| Compound | Symmetry | Functional | Remark | Mixing enthalpy with respect to I4/mmm EuMg2Ge2 and I4/mmm EuMg2Si2 [meV atom⁻¹] |
|---|---|---|---|---|
| ordered EuMg2Si0.5Ge1.5 | Amm2, no. 38 | BEEF-vdW | doubtful: it includes the strain energy of another functional's geometry | 2.805 |